DFT results

Formula  Space group  Case  Functional  Compression modulus [GPa]  observed
ZrSn₃Se₈  R3̄m  lattice parameters set to ZrSn₃S₈ values  PBEsol  58  -
Ru9Pt  P-6m2  -  PET-MAD-S 1.6 (machine-learned potential)  266  -
alpha-lithium nitride  -  -  PET-OMAD-S+D3(BJ) (machine-learned potential)  60  -
SnZrO3  Pm-3m  -  LDA  181  -
CdI2-type cobalt bromide  -  -  rev-vdW-DF2  23  bulk modulus 24.9 GPa
In₂CO  P6̄m2  -  PBEsol  121  -
IrCoAl₄  Cmmm  -  MACE-MPA-0 (machine-learned potential)  143  -
calcium fluoride  Pnnm  -  PET-OMAD-S (machine-learned potential)  67  CaF2 (phase not stated): bulk modulus 86.5 GPa (single crystal, 194.5 K, from single-crystal elastic constants)
boron phosphide  P6̄m2  -  GFN1-xTB (tight binding)  76  BP (F-43m): bulk modulus 172 GPa
ZnPt₂In₃  R3m  -  PET-OMat-S (machine-learned potential)  88  -
TaTiSi₂  Pmmm  -  PBE  154  -
thallium monoselenide  P6₃/mmc  NiAs-type input structure  PBE  40  TlSe (TlSe type (TlSe I), I4/mcm): bulk modulus 26.8 GPa (polycrystal, 298 K, high-pressure X-ray diffraction)
NaCsGeH₆  F4̄3m  -  PET-MAD-S 1.6 (machine-learned potential)  20  -
MnFeCoNi₅  Pmm2  -  MACE-MPA-0 (machine-learned potential)  189  -
Ga5AlAs5P  P3m1  -  GFN1-xTB (tight binding)  49  -
Mg₂HfSiO₆  R3  -  PBE  152  -